compound  space group  system  method  remark  result
scandium trialuminide  Pm-3m, No. 221  Ru randomly substituted for Al, concentration 4% on the aluminum sublattice, 2.9 per 100 sites overall  r2SCAN on PBEsol geometries  -  rough proportion of the projected density of states (PDOS) at the Fermi energy due to scandium 58 %; rough proportion of the projected density of states (PDOS) at the Fermi energy due to aluminum 24 %; rough proportion of the projected density of states (PDOS) at the Fermi energy due to ruthenium 18 %
HfN  Fm-3m  randomly placed F atoms on N sites, 12.0 per 100 lattice sites, or 24% of the N sites  r2SCAN on PBEsol geometries  the lattice partly rebuilt itself on relaxing; a cell changed shape, which a film might not allow  rough proportion of the projected density of states (PDOS) at the Fermi energy due to hafnium 87 %; rough proportion of the projected density of states (PDOS) at the Fermi energy due to nitrogen 11 %; rough proportion of the projected density of states (PDOS) at the Fermi energy due to fluorine 2 %